TlInP2S7 in C2 / SevenNet-0 (machine-learned potential) / formation energy: -0.38 eV per atom
NbSiC2 in P63mc / DFT-PBE (remark: doubtful: it includes the strain energy of another functional's geometry) / formation energy: 0.11 eV per atom
CdI2-type magnesium bromide, atomically thin sheet, 3-layer stack / PBE+D3 / computed smallest direct gap: 4.776 eV [expt.: bulk MgBr2 (P-3m1): band gap 8.2 eV]
NbWMo in Fmm2, (010) surface, 4.5 Å film / DFT-PBE / work function: 4.66 eV